We ran LDA on ordered CuAl0.5Ga0.5O2 (P-3m1) and found that its electron effective mass m* is 0.55 m_0.
We ran PBEsol on ordered Ca0.5Sr0.5TiO3 (Amm2) (biaxial ε_∥ = -3%, (001) plane) and found that its electron effective mass m* is 0.61 m_0.
When magnesium yttrium telluride (MgY2Te4) (P-6m2) is calculated with PBE, the electron effective mass m* is 1.05 m_0.
We ran r²SCAN+rVV10 on a sheet of SnPt2S2Te3Se and found that its electron effective mass m* is 0.98 m_0.
We ran PBE on BiSbAs2O10 (P-1) (+2% equibiaxial strain in (100), other strain components zero) and found that its electron effective mass m* is 0.73 m_0.
When ScInN2 (P4/mmm) is calculated with PBE, the electron effective mass m* is 0.10 m_0.
We ran rSCAN on TiGeSi2O8 (Immm) (-1% biaxial strain in the (100) plane) (remark: doubtful: the result may have an error that comes from the set-up or the analysis) and found that its electron effective mass m* is 1.16 m_0.
We ran SCAN on Ge2ZrHfO6 (Amm2) (on the lattice of Ge2ZrTiO6) and found that its electron effective mass m* is 0.53 m_0.
We ran r2SCAN on cadmium titanium tin oxide (Cd2TiSnO6) (R3) (biaxial ε_∥ = +1%, (0001) plane) and found that its electron effective mass m* is 0.36 m_0.
When hafnium tin oxide (HfSnO4) (R-3m) is calculated with PBEsol, the electron effective mass m* is 0.36 m_0.
When bismuth iron aluminum oxide (Bi2FeAlO6) (R3) is calculated with PBEsol (remark: not the ground state; doubtful), the electron effective mass m* is 4.87 m_0.
When ordered Mg0.5Zn0.5SnO3 (Pm) (uniaxially strained by +1.5% along [010]) is calculated with PBEsol, the electron effective mass m* is 0.15 m_0.
When scandium indium gallium oxide (ScIn2GaO6) (R3) (uniaxially strained by +2% along [1-100]) is calculated with LDA, the electron effective mass m* is 0.28 m_0.
When GeSi2N4 (Pm) is calculated with PBE, the electron effective mass m* is 0.40 m_0.
When rutile germania (uniaxially strained by +0.8% along [100]) is calculated with PBE, the electron effective mass m* is 0.21 m_0.
We ran PBE on SnSiO4 (Pmn21) (on the lattice of GeSiO4) and found that its electron effective mass m* is 0.41 m_0.